First-principles data

| compound | space group | functional | result |
|---|---|---|---|
| hafnium vanadium tungsten oxide HfVW2O10 | Cm, #8 | r²SCAN | V/N 13 Å3/atom |
| hafnium platinum nickel silicide Hf2PtNiSi4 | Pm, #6 | r²SCAN | ΔEf -0.6 eV atom⁻¹ |